First-principles data

GGA-PBEsol predicts that ZrRuFeSn (F-43m, #216) (uniaxially strained by +1.6% along [110]) has a lowest optical-branch frequency at the BZ center (negative for an imaginary mode) of 185.9 cm⁻¹.